First-principles data

HSE06-D3(BJ) on r²SCAN+rVV10 geometries run on ZrS2-supported ZrSSe layer (S-Zr-Se bottom to top) in AbC BcA registry, sites lettered from the bottom, anions in capitals, strained to a common lattice (remark: not checked against measurements) finished: potential step (top vacuum minus bottom vacuum) = -47.9 mV
HSE06-D3(BJ) on r²SCAN+rVV10 geometries run on bilayer of GaSe-type GaInS2 (S-In-Ga-S from the bottom) on HfSe2 in AbC CaaC stacking, sites lettered from the bottom, anions in capitals, strained to a common lattice (remark: not checked against measurements) finished: potential step (top vacuum minus bottom vacuum) = 438.4 mV
optB86b-vdW run on a bilayer of GaSe-type Ga2SSe (Se-Ga-Ga-S from the bottom) on GaSe in AbbA AccA stacking, sites lettered from the bottom, anions in capitals, strained to a common lattice (remark: not checked against measurements) finished: potential step (top vacuum minus bottom vacuum) = -264.7 mV
rev-vdW-DF2 run on Janus MoSSe homobilayer with atomic sequence S-Mo-Se-Se-Mo-S and stacking sequence AbA BcB from bottom to top, under a vertical pressure of 8 GPa, sites lettered from the bottom, anions in capitals (remark: not checked against measurements) finished: potential step (top vacuum minus bottom vacuum) = -106.0 mV, interlayer C-mode frequency (rigid-layer approximation) = 37.2 cm^-1, layer-breathing phonon frequency with the layers treated as rigid = 64.0 cm^-1, valence band splitting at the K point (top two bands) = 140 meV, electrostatic potential offset Δφ of the upper layer relative to the lower (averaged over atomic positions) = -98.5 mV
HSE06-D3(BJ) on r²SCAN+rVV10 geometries run on Janus WSSe homobilayer with atomic sequence Se-W-S-S-W-Se and stacking sequence AbA BcB from bottom to top, at +4% biaxial strain, sites lettered from the bottom, anions in capitals (remark: not checked against measurements) finished: potential step (top vacuum minus bottom vacuum) = -67.2 mV
rev-vdW-DF2 run on a bilayer of PtSSe (Se-Pt-S from the bottom) on PtSe2 in AbC AcB stacking, sites lettered from the bottom, anions in capitals, strained to a common lattice (remark: not checked against measurements) finished: potential step (top vacuum minus bottom vacuum) = -604.5 mV, interlayer C-mode frequency (rigid-layer approximation) = 18.1 cm^-1, layer-breathing phonon frequency with the layers treated as rigid = 27.2 cm^-1